Computed values

[r2SCAN+SOC] Co1 Rh1 W2 (space group I4/mmm), titanium at the tungsten position, 1 in every 16 substituted: density of states within about 0.4 eV of the Fermi level = 0.602 states/eV per atom
[DFT (r2SCAN)] RhCo3Al4 (space group P4/mmm), Ru substituting for Rh, 1 in 4: density of states within about 0.4 eV of the Fermi level = 0.369 states/eV per atom
[SG4] La2 Pd5 Zn2 (space group P4/mmm), strontium at the lanthanum position (16-fold site), 1 in every 8 substituted: density of states within about 0.4 eV of the Fermi level = 0.399 states/eV per atom
[hybrid DFT (HSE06)] Pt3Al (space group Pm-3m), Mo substituting for Al, 1 in 8: density of states within about 0.4 eV of the Fermi level = 0.410 states/eV per atom
[rev-vdW-DF2] La2 Pd1 Pt3 Sn2 (space group P3m1), neutral vacancy on the lanthanum sublattice (8-fold site), 32-atom simulation cell: density of states within about 0.4 eV of the Fermi level = 0.561 states/eV per atom
[DFT (PBEsol)] Al2 Co1 Cu3 Hf2 (space group P3m1), cadmium at the copper position (next to 3 Al, 3 Co, 1 Cu and 4 Hf), 1 in every 12 substituted: density of states within about 0.4 eV of the Fermi level = 0.497 states/eV per atom
[DFT (r2SCAN)] La1 Mg2 Pt2 (space group P2/m), calcium at the magnesium position, 1 in every 12 substituted: density of states within about 0.4 eV of the Fermi level = 0.527 states/eV per atom
[DFT (PBEsol)] RhAl4Ge (space group I41/amd): density of states within about 0.4 eV of the Fermi level = 0.269 states/eV per atom
[HISS] ordered In₁.₅Ga₁.₅S₄ (space group Imm2), neutral vacancy on the sulfur sublattice (site 2 of 4), 28-atom simulation cell: density of states within about 0.4 eV of the Fermi level = 0.154 states/eV per atom
[SG4] B1 Y1 (space group R3̄m), neutral vacancy on the boron sublattice, 28-atom simulation cell: density of states within about 0.4 eV of the Fermi level = 0.747 states/eV per atom
[hybrid DFT (HSE06)] As1 Ge3 La8 Te4 (space group R3̄m), selenium at the tellurium position (site 2 of 2), 1 in every 8 substituted: density of states within about 0.4 eV of the Fermi level = 0.200 states/eV per atom
[v2-sregTM] Ta2WRu9 (space group P4/mmm): density of states within about 0.4 eV of the Fermi level = 1.048 states/eV per atom
[hybrid DFT (HSE06)] In1 Pd2 Yb2 (space group P4/mbm), magnesium at the indium position, 1 in every 6 substituted (remark: doubtful): density of states within about 0.4 eV of the Fermi level = 0.381 states/eV per atom
[r2SCAN+SOC] As1 Ga3 In3 Sb5 (space group Cm): density of states within about 0.4 eV of the Fermi level = 0.050 states/eV per atom
[r2SCAN+D3(BJ)+SOC] A15 Ti₃Ir: density of states within about 0.4 eV of the Fermi level = 1.190 states/eV per atom
[hybrid DFT (HSE06)] As2 Hf4 P1 Sb1 (space group P6̄m2): density of states within about 0.4 eV of the Fermi level = 0.227 states/eV per atom